Calculated properties

Within r2SCAN+rVV10, one Ca atom on suspended single-layer 1T-PtSe₂ with a closest-spaced pair of V_Se, one per face (remark: not checked against measurements; leaving the opening costs more) is found to have a ΔE‡ for passage through the sheet, relative to the landing site of 1.34 eV.
one Re atom on a free-standing trigonal-prismatic (1H) MoSe₂ monolayer with two adjacent Se top-bottom pairs missing was studied in rev-vdW-DF2 on r2SCAN+rVV10 geometries (remark: not checked against measurements; the saddle is unconfirmed; leaving the opening costs more), where its ΔE‡ for passage through the sheet, relative to the landing site equals 0.63 eV.
one Sr adatom on free-standing monolayer 1H-MoS₂ with a 21.8° pentagon/heptagon tilt grain boundary (S-S bonded) was studied in RPBE on r2SCAN+rVV10 geometries (remark: not checked against measurements), where its ΔE‡ for passage through the sheet, relative to the landing site equals 4.91 eV.
one Ca atom on free-standing monolayer 1H-MoSe2 with two neighbouring empty Se columns was studied in RPBE on r2SCAN+rVV10 geometries (remark: not checked against measurements; assumes that the spin changes freely; leaving the opening costs more), where its ΔE‡ for passage through the sheet, relative to the landing site equals 1.36 eV.
Within r2SCAN+rVV10, one Hf atom on suspended single-layer 1T-HfSe₂ with a closest-spaced pair of V_Se, one per face (remark: not checked against measurements; the empty opening is metastable) is found to have a ΔE‡ for passage through the sheet, relative to the landing site of 1.18 eV.
In adatom on freestanding 1H-MoS₂ (monolayer, ε = 6% biaxial tension) with one S vacancy on each side, nearest to each other was studied in r2SCAN+rVV10 (remark: not checked against measurements; the saddle is unconfirmed; assumes that the spin changes freely; leaving the opening costs more), where its ΔE‡ for passage through the sheet, relative to the landing site equals 0.60 eV and its penetration barrier through the sheet from the most stable site equals 0.90 eV.
Within rev-vdW-DF2 on r2SCAN+rVV10 geometries, isolated Re atom on substrate-free 1H-MoTe₂ single layer with a through-thickness Te divacancy, one Te atom missing from each face at the same lateral site (remark: not checked against measurements; the path didn't fully converge; may not be converged; leaving the opening costs more) is found to have a ΔE‡ for passage through the sheet, relative to the landing site of 0.40 eV.
one Mg atom on suspended single-layer 1T-HfSe₂ with a closest-spaced pair of V_Se, one per face was studied in RPBE on r2SCAN+rVV10 geometries (remark: not checked against measurements; the empty opening is metastable), where its ΔE‡ for passage through the sheet, relative to the landing site equals 1.26 eV.
Within RPBE on r2SCAN+rVV10 geometries, individual Sr atom on a free-standing 1H-MoTe₂ membrane with a single-atom Mo vacancy (remark: not checked against measurements; a trap on the path costs more to leave; leaving the opening costs more) is found to have a ΔE‡ for passage through the sheet, relative to the landing site of 1.30 eV.
a single In adatom on free-standing monolayer h-BN with one B monovacancy under 6% biaxial tensile strain was studied in rev-vdW-DF2 on r2SCAN+rVV10 geometries (remark: not checked against measurements; leaving the opening costs more), where its ΔE‡ for passage through the sheet, relative to the landing site equals 0.01 eV.
one Sc atom on suspended single-layer 1T-PtSe₂ with a closest-spaced pair of V_Se, one per face was studied in r2SCAN+rVV10 (remark: not checked against measurements; may not be converged; a trap on the path costs more to leave; leaving the opening costs more), where its ΔE‡ for passage through the sheet, relative to the landing site equals 0.29 eV.
Within r2SCAN+rVV10, one hydrogen atom on free-standing monolayer hexagonal BN with a four-atom pore made by removing one B and its three neighbours (remark: r2SCAN+rVV10 missed the one such barrier measured; bonds of the sheet break open; only between two bound sites, not for getting free; leaving the opening costs more) is found to have an activation barrier for migration from the landing site through the 2D layer of 0.23 eV.
single Zr atom on free-standing monolayer 1H-WS₂ with one S of the top layer substituted by O was studied in r2SCAN+rVV10 (remark: not checked against measurements; assumes that the spin changes freely), where its Eb(top→bottom) through the sheet, referenced to the landing site equals 3.81 eV and its out-of-plane diffusion barrier across the sheet from the bottom side, from the landing site equals 2.69 eV.
one Pb atom on free-standing monolayer 1H-MoS2 with O in place of both S atoms of one column was studied in rev-vdW-DF2 on r2SCAN+rVV10 geometries (remark: not checked against measurements; assumes that the spin changes freely), where its ΔE‡ for passage through the sheet, relative to the landing site equals 6.89 eV.
Within rev-vdW-DF2 on r2SCAN+rVV10 geometries, one Cd atom on free-standing pristine monolayer 1T-PtS2 (remark: not checked against measurements; the highest hop lies on one face, not in the crossing) is found to have a ΔE‡ for passage through the sheet, relative to the landing site of 2.93 eV.
Within HSE06+rVV10 on r2SCAN+rVV10 geometries, individual Sn atom on a free-standing 1H-MoTe₂ membrane with a single-atom Mo vacancy (remark: not checked against measurements; a trap on the path costs more to leave; leaving the opening costs more) is found to have a ΔE‡ for passage through the sheet, relative to the landing site of 0.26 eV.